crystal; case; theory; remark; result
amorphous HfO2 with 6.7 OH per nm²; "reaction [C5H9O2]* + Hf(NMe2)4 → NMe2* + [C5H9O2]Hf(NMe2)3* (Hf(NMe2)4 = tetrakis(dimethylamido)hafnium) at a full inhibitor layer of pivalic acid (bound by tBuCOOH + OH* → C5H9O2* + H2O; 3.3 per nm²), 1.19 nm² cell"; rev-vdW-DF2//r2SCAN+rVV10; "not checked against measurements; a chelated product may be lower; a product has no bond to the surface, and might desorb; one patch of a glass that a learned potential made"; energy of the adsorbed products relative to the separated reactants 0.34 eV
the reaction Ti(CH3)(Cp)* → Ti(Cp)* + CH3* on N/Ti-terminated TiN(100); -; optB88-vdW//rev-vdW-DF2; this method puts whole depositions too far uphill; reaction energy at infinite separation of the adsorbed species 1.13 eV
reaction AlCpCl2* → AlCpCl* + Cl* on Al/Co-terminated CoAl(110); -; RPBE//rev-vdW-DF2; this method puts whole depositions too far uphill; reaction energy at infinite separation of the adsorbed species -0.15 eV
the reaction Al(C2H5)3Cl* + TiCl3* → Al(C2H5)2Cl* + Ti(C2H5)Cl3* on Al-terminated Al3Ti(110); -; RPBE//rev-vdW-DF2; this method puts whole depositions too far uphill; reaction energy at infinite separation of the adsorbed species -0.23 eV
hydrogenated amorphous silicon carbide (SiC:H) with 42% H (modelled as Si40C44H60); reaction Si-H + HF → Si-F + H2 of one molecule with one Si-H bond, lowest found in a search over such bonds; r2SCAN on r2SCAN+rVV10 geometries; "the same calculation in r2SCAN+rVV10 missed its lab check on reaction energies; the glass is a bond-switching model"; ΔE_r (free gas + empty glass → reacted glass + free gaseous byproduct, < 0 if favorable) -1.52 eV
bilayer-stepped 4H-SiC(0001), otherwise H-saturated; "reaction C2H2(g) → C2H2* (addition to dangling bonds; one C atom bonds to each site) at an atom of a step's edge and the lower terrace's nearest (bare C and bare Si), A = 2.62 nm² per surface cell"; RPBE//r2SCAN+rVV10; not checked against measurements; reaction energy relative to the separated reactants -4.04 eV
hydroxylated (-111) surface of monoclinic ZrO2, with 4.5 bridging OH groups per nm²; "reaction O-H* + MoO2Cl2 → O-MoO2Cl* + HCl at a full inhibitor layer of acetylacetone (enol) (bound by Hacac + OH* → C5H7O2* + H2O; 3.0 per nm²), less one molecule per cell,, A = 1.33 nm² per cell"; optB88-vdW//r2SCAN+rVV10; "not checked against measurements; the reference layer relaxed to a lower form"; reaction energy to the fully separated products, referenced to the separated reactants -1.11 eV
H2* dissociation to 2 H* on C2H5/Ru(0001) at a coverage of 3.9 C2H5/nm²; in-plane cell area 1.02 nm²; rev-vdW-DF2; "not checked against measurements; an adsorbed state may be short-lived"; reaction energy at infinite separation of the adsorbed species -0.51 eV
Si(100)-(2×1), with one Cl on each dimer atom; etch step (*Si)2(*SiCl)SiCl → the surface without it + SiCl2(g) (SiCl2 leaving, with its neighbour's Cl), 1.18 nm² cell; RPBE//r2SCAN+rVV10; not checked against measurements; reaction energy to the separated products, at the best site found 4.01 eV
bare platinum(111); "reaction MoCl5 → MoCl4* + Cl* at a full inhibitor layer of 3-hexyne (bound by hexyne → C6H9* + ½ H2; 3.0 per nm²), A = 1.67 nm² per cell"; rev-vdW-DF2//r2SCAN+rVV10; "not checked against measurements; a surface atom is drawn up, over an unknown barrier"; energy of the adsorbed products relative to the separated reactants 0.59 eV
reaction Mo((CH3)3CN)2Cl2* + AlH2* → Mo((CH3)3CN)2Cl* + AlH2Cl* on Mo(110); -; r2SCAN+rVV10//rev-vdW-DF2; this method puts whole depositions too far uphill; reaction energy at infinite separation of the adsorbed species 0.02 eV
hydroxylated wurtzite ZnO(0001) (5.6 bridging OH nm⁻²); reaction O-H* + Hf(NEtMe)4 → O-Hf(NEtMe)3* + HNEtMe (first ligand exchange), A = 1.08 nm² per surface cell; r2SCAN+rVV10; "not checked against measurements; other bonds change too; the polar slab has an unscreened field"; "reaction energy with both reactants and products at infinite separation -2.77 eV; ΔE_rxn from the separated reactants to the adsorbed products, prior to desorption -3.41 eV; E_des (product) 0.63 eV"
surface reaction Ta(CH3O)3(NH3)* → Ta(CH3O)2(NH3)* + CH3O* on the N termination of ε-phase TaN(10-11); -; r2SCAN+rVV10//rev-vdW-DF2; this method puts whole depositions too far uphill; reaction energy at infinite separation of the adsorbed species -0.61 eV
reaction CH2* → CH* + H* on Ru/Si-terminated CsCl-type RuSi(110); -; rev-vdW-DF2; not checked against measurements; reaction energy at infinite separation of the adsorbed species 0.05 eV
otherwise bare Si(001)-2×1 with a single-atomic-layer Ge termination; "reaction GeH3* → GeH2* + H* (decomposition of an adsorbed fragment; the group's H moves to a surface Ge atom that is three or more bonds from its site, and its Ge atom bonds to a surface Ge atom that is two bonds from its site) at the two atoms of one dimer (Ge-GeH3 and Ge-H), A = 2.36 nm² per surface cell"; HSE06-D3(BJ)//r2SCAN+rVV10; "not checked against measurements; a state with two lone dangling bonds may have a lower, spin-polarized form"; E_rxn 0.02 eV
reaction SiOC(CH3)(CHC(CH3)(O))* → acac* + Si* on Si-terminated CoSi2(111); acac: acetylacetonate; rev-vdW-DF2; not checked against measurements; reaction energy at infinite separation of the adsorbed species 0.23 eV